a-SiO2 surface at a coverage of 4.1 OH/nm², band of the symmetric C-H stretch of CH3 bonded to C (mixed with the antisymmetric C-H stretch of CH3 bonded to N; one mode per cell) at the reacting site after the step O-H* + O-Hf(NEtMe)3* → (O)2Hf(NEtMe)2* + HNEtMe (earlier: Hf(NEtMe)4 binds at O-H and loses NEtMe as HNEtMe), computational cell 1.5 nm² in area by rev-vdW-DF2 (remark: one small patch, and a learned potential made the glass; the product may have lower forms) → bond length averaged over the stretching bonds 1.102 Å
hydrogen-terminated silicon (100)-(2×1) with one hydrogen atom at each end of every dimer, band of the C-H stretch of CH3 bonded to N (one mode per cell) at the reacting site after the step Si-H* + Hf(NEtMe)4 → Si-NEtMe* + HfH(NEtMe)3, computational cell 1.2 nm² in area by r²SCAN+rVV10 (remark: the product may have lower forms) → bond length averaged over the stretching bonds 1.096 Å, Cartesian interatomic force constant along the bond 28.8 eV/Å²